compound  symmetry  system  method  computed bandgap energy [eV]  measured
AgSbS16F6  C2/c  at 0.5 GPa  DD-r2SCANH  4.41  -
N₈Ti₃Y₅  R3̄m, no. 166  uniaxially strained by +1.6% along [11̄00], zero transverse strain  HSE06 hybrid DFT  0.00  -
C₁₂H₄I₄Se₂S₄  P1̄, no. 2  under 6 GPa  DFT-LDA  0.00  -
ordered K₀.₇₅Na₀.₂₅NbO₃  Im3̄m, no. 229  -2.4% (111) biaxial strain  GGA-PBEsol  1.52  -
α-AuTi₃  -  -  WC  0.00  AuTi3 (A15, Pm-3n): band gap = 0 eV (a metal, no gap)
β-SnS  Cmcm  -  r2SCAN0+SOC  1.22  SnS (Pnma): band gap = 1.06 eV (single crystal, 300 K, indirect, XPS and IPES)
Pb2CdS2Se  C2/m  -  DFT-LDA  0.23  -
chalcopyrite AgGaS2  I-42d  -  HSE06@PBE  2.21  band gap = 2.7 eV (300 K, thermal gap)
FeNiPt₂  P4/mmm, no. 123  ε_[100] = -0.5%, uniaxial  GGA-PBEsol  0.00  -
Cd2Ge2As3P  C2  -  revPBE0  1.40  -
HfTiZn4Al6  I-42m  -  PBEsol+DMFT  0.00  -
Nb₅Pb  Cmmm, no. 65  -  HSE06 hybrid DFT  0.00  -
GaHfPdRu  F4̄3m, no. 216  using the HfPdNiGa cell parameters  HSE06 hybrid DFT  0.00  -
Ga₃Mg₂Pd₂  C2/m, no. 12  using the Mg₂Ni₂Ga₃ cell parameters  GGA-PBEsol  0.00  -
CdGeK₂SSe₃  Cmm2, no. 35  -  HSE06 hybrid DFT  2.95  -
AuCl₃  P2₁/c, no. 14  -  GW (G0W0@r2SCAN)  3.15  -
Co₂Si₃V  R3m, no. 160  ε_[0001] = +1.5%, uniaxial  r2SCAN meta-GGA  0.00  -
dry ice (CO₂)  -  -  HSE06 hybrid DFT  8.70  -
BaGa₄O₇  Pmn2₁, no. 31  -1% (001) biaxial strain  DD-r2SCANH  6.10  -
BeAg2SnSe4  I-42m  -  HSE06 hybrid DFT  0.73  -
Cs₂H₆NiPd  P3̄m1, no. 164  -  HSE06 hybrid DFT  0.90  -
Br₆C₂Se  P2₁/m, no. 11  under 3 GPa  B3LYP  1.87  -
θ-Al2Cu  I4/mcm  -  N12-SX  0.00  band gap = 0 eV (Al2Cu type, a metal, no gap)
Al₃As₂In₃P₄  P3m1, no. 156  +1% (0001) biaxial strain  PBEsol+D3  0.86  -